HSE06 predicts that a two-dimensional (2D) nanosheet of SnS2 has a calculated minimum direct band gap of 2.694 eV.

PBE+D3(BJ) predicts that a two-dimensional (2D) nanosheet of InGaS2 (parallel bilayer, S-on-S stacking) has a calculated minimum direct band gap of 1.659 eV.